First-principles data

Crystal	Space group	System	Theory	Remark	Formation energy E_f [eV]
Al2 In1 N6 Sc3	#8	neutral In_Al (5-fold site), 36-atom cell, chemical potentials of the pure elements	LAK	doubtful: it includes the strain energy of another functional's geometry	2.92